Simulation summary

C₃₀H₈F₁₀N₄ in P1̄, #2
functional: r2SCAN+rVV10
mean Bader charge (C): 0.37 e
mean Bader charge (H): 0.11 e
mean Bader charge (N): -1.29 e
mean Bader charge (F): -0.67 e

Cs₃LaBi₂S₆ in C2/m, #12
functional: r2SCAN+rVV10
distance to the next valence band: 0.18 eV